| compound | space group | system | functional | result |
|---|---|---|---|---|
| Bi₂O₂Te | #160 | - | HSE06@PBE | computed bandgap energy 0.59 eV |
| Cd₃HgS₄ | #156 | -2% uniaxial deformation along [112̄0] | PBEsol | hole effective mass (harmonic mean over directions) 0.203 m_e; total energy per atom referenced to zero strain 1.657 meV/atom; axial stress under uniaxial loading (tensile positive) -0.977 GPa |